Compound, Symmetry, System, Functional, Remark, Result
third saddle point along the reaction coordinate for Ge–Si cleavage by OH⁻ in water (SiGe modeled as a Ge(SiH3)(OH)2-SiH3 cluster), -, "1 further explicit water, etchant at 1 mol/L, associative path; at this point: H transfer", ωB97M-V/SMD//B3LYP-D4, -, q_IAO(central Ge) 1.30 e; IAO charge on the leaving Si -0.01 e
a-HfO2-coated a-SiO2, -, Hf atom (bonded to 2 H at 1.88 to 1.92 Å and 5 O at 2.01 to 2.33 Å; bonded to the added H; 1.4 Å into the amorphous HfO2 from the interface) at an O vacancy with added 2 H (charge -2; 1.1 Å into the amorphous HfO2 from the interface) in a stack, HSE06 ΔSCF, atoms' shifts narrowly missed their lab check; one small model of the interface; the frozen core made Hf's shifts 21% too large in test molecules, Hf 4f binding energy shift relative to the average inside the defect-free amorphous HfO2 -1.74 eV
low-cristobalite SiO2(101) (single-silanol coverage: 4.9 nm⁻²), -, "band of the O-H stretch of weakly hydrogen-bonded OH bonded to Si (the higher in wavenumber of 2 such; 2 modes per cell) at the reacting site before the step O-SiMe3* + Al2Me6 → O-Al2Me5* + SiMe4 (earlier: SiMe3(NMe2) binds at O-H and loses NMe2 as HNMe2), 1.6 nm² surface cell", rev-vdW-DF2, such values missed their lab check in r2SCAN+rVV10, intensity-weighted band center in the harmonic approximation 3608 1/cm
amorphous 4:1:1 indium-gallium-zinc oxide, -, "H atom (neighbours In at 1.85 Å (which has 4 O), In at 2.09 Å (5 O); nearest O at 2.69 and 2.76 Å) at interstitial H (charge -1; as H on metal; nearest metals In at 1.8 Å, In at 2.1 Å, Zn at 3.0 Å, In at 3.1 Å and In at 3.4 Å)", LAK on r2SCAN geometries, "such values missed their lab check, which had only other elements; a learned potential made the glass; usually not the lowest form at this charge", ²H QCC (C_Q) 0.051 MHz; ηQ 0.28
β-Si3N4(0001) terminated with 6.0 NH2 and 6.0 NH groups per nm², -, "reaction N-Ta(NH2)2(NMe2)2* + NH3 → N-Ta(NH2)3(NMe2)* + HNMe2 (co-reactant's ligand exchange; following N-H* + Ta(NMe2)5 → N-Ta(NMe2)4* + HNMe2 and then N-Ta(NMe2)4* + NH3 → N-Ta(NH2)(NMe2)3* + HNMe2 and then N-Ta(NH2)(NMe2)3* + NH3 → N-Ta(NH2)2(NMe2)2* + HNMe2; the grafted Ta is bonded to one NH of the surface), cell area 1.50 nm²", transition-state theory on rev-vdW-DF2//r2SCAN+rVV10, r2SCAN+rVV10 missed its lab check on barriers, "log_10 r for barrier crossing from the gas phase (r in s⁻¹ per unoccupied site, p = 1 Torr, T = 100 °C) -3.5; log_10 r for barrier crossing from the gas phase (r in s⁻¹ per unoccupied site, p = 1 Torr, T = 200 °C) -2.4; log_10 r for barrier crossing from the gas phase (r in s⁻¹ per unoccupied site, p = 1 Torr, T = 300 °C) -1.6; log_10 r for barrier crossing from the gas phase (r in s⁻¹ per unoccupied site, p = 1 Torr, T = 400 °C) -1.0; lg(k/s⁻¹) for passage over the barrier from the adsorbed state at 100 °C 1.5; lg(k/s⁻¹) for passage over the barrier from the adsorbed state at 200 °C 3.6"
"partially Cl-substituted Ge(111):H (one H per top Ge atom, 4.8 H nm⁻² exchanged for Cl)", -, "removal of one surface atom as GeCl(g), 1.25 nm² supercell", RPBE//r2SCAN+rVV10, not checked against measurements; an upper bound, "energy of removal at the most favourable site found, using surface ligands where any are needed 3.12 eV"
gas-phase dissociation Nb(O)H(OiPr)2 → NbO(OiPr)2 + H, -, -, B2GP-PLYP-D3(BJ)//ωB97X-D3(BJ), not checked against measurements, bond dissociation energy D_0 3.14 eV
H_ad on free-standing ML WSi2N4, -, -, dielectric-dependent range-separated hybrid r2SCAN, -, thermodynamically stable charge state with the Fermi level at mid-gap -1 e; upper end of the range of stable charges 1 e; lower end of the range of stable charges -1 e
single Cu adatom at a densely packed step edge of Pt(100), -, -, transition-state theory on PBEsol with r2SCAN+rVV10's prefactor, the same calculation in r2SCAN+rVV10 missed its lab check on barriers, terrace diffusion hop rate per path at 25 °C 0.025 s⁻¹; terrace diffusion hop rate per path at 100 °C 18 s⁻¹; terrace diffusion hop rate per path at 250 °C 32000 s⁻¹; terrace diffusion hop rate per path at 400 °C 2e+06 s⁻¹
c-boron nitride, -, Mn interstitial (Mn_{i}), hybrid DFT (HSE06), -, dNN(Mn–B) at q = +2 1.81 Å; dNN(Mn–B) at q = +1 1.78 Å; dNN(Mn–B) at q = 0 1.78 Å; dNN(Mn–B) at q = -1 1.81 Å
ordered Mg0.125Zn0.875Se, "F-43m, No. 216", "Ta interstitial (Ta_{i}), chemically ordered alloy", DD-RSH-CAM, "a lower state may be missing; spin-orbit coupling matters here, and is left out; less sure for a partly filled d or f shell; a charge may not be stable; an unsure finite-size correction; this method missed its lab check", (+3/+5) thermodynamic transition level above the valence band edge 0.06 eV; (+3/+5) thermodynamic transition level below the conduction band edge 3.14 eV
Na/F co-doped CaTiO3 perovskite (1 Na replacing Ca and 1 F replacing O per 8 f.u.), -, "lowest in energy of the configurations tested, no applied stress, space group Pm, referred to pseudocubic axes a ≤ b ≤ c", DFT (LDA), "the same calculation in r2SCAN+rVV10 missed its lab check; the perovskite cell's tilts and polarity may come from its cation order; the cell is polar, so this may be a frozen ferroelectric's response", soft-mode frequency ωs in the a direction 99 1/cm; soft-mode frequency along the b axis 98 1/cm; soft-mode frequency (E ∥ c) 133 1/cm; a-axis soft-mode contribution normalized to the a-axis ionic dielectric constant 0.27; proportion of the ionic dielectric response along b arising from the soft phonon 0.45; relative contribution of the soft mode to the lattice dielectric constant along c 0.23
m-hafnium(IV) oxide, -, "N at the O position adjacent to N at the O position (N_{O}–N_{O}), 4-fold Hf-coordinated O site (mean distance 2.20 Å) and 4-fold Hf-coordinated O site (mean distance 2.20 Å), total magnetic moment 0 μB for q = 0 and 1 μB for q = -1, metastable configuration for q = 0", hybrid DFT (HSE06), one charge is never the lowest (negative U); a lower electronic state was found; such values missed their lab check, "lattice relaxation energy in charge state 0, starting from the relaxed structure of charge state -1 2.32 eV; Huang–Rhys factor on the q = 0 potential energy surface, starting from the q = -1 structure 50; effective harmonic phonon energy of the q = 0 potential energy curve in the 0/-1 configuration coordinate diagram 44 meV; lattice relaxation energy in charge state -1, starting from the relaxed structure of charge state 0 3.12 eV; Huang–Rhys factor on the q = -1 potential energy surface, starting from the q = 0 structure 90; effective harmonic phonon energy of the q = -1 potential energy curve in the 0/-1 configuration coordinate diagram 33 meV"
elemental rhodium, "Fm-3m, No. 225", "Ru randomly substituted for Rh, concentration of 25.0 per 100 host sites", LDA on PBEsol geometries, -, N(EF) 1.1 states/(eV atom)
amorphous InGaZnO4 with a surface OH density of 6.9 nm⁻², -, "band of the Al-O stretch of O bonded to Al, Ga and In (mixed with the In-O stretch of O bonded to Al, Ga and In; one mode per cell) at the reacting site after the step O-AlMe(OiPr)* + H2O → O-Al(OH)(OiPr)* + CH4 (earlier: AlMe2(OiPr) monomer binds at O-H and loses Me as CH4), 1.2 nm² surface cell", rev-vdW-DF2, "such values missed their lab check in r2SCAN+rVV10; one small patch, and a learned potential made the glass; the product may have lower forms", harm. freq. 727 1/cm
substitutional Ru on the Co site at the coincidence-site interface of Si-terminated CoSi2(111) and N-terminated WC-structured TaN(0001), -, "areal solute density 1/0.86 nm⁻², commensurate 7:12 surface cells, θ = 10.9°, ε(TaN) = -2.2%, -2.2%", DFT (r2SCAN), "this method missed its lab check; an idealized interface, with no sites tried inside the TaN; a lower structure may exist; the clean interface may be only metastable; the conductor would break within itself first; the fracture surfaces are metastable", "change in ideal work of separation per segregant atom, Rice-Wang thermodynamic model, segregant on the CoSi2 fracture surface (negative if embrittling) 0.61 eV; change in interfacial work of separation ΔW_sep per area, solute on the CoSi2 side after fracture 0.11 J/m²"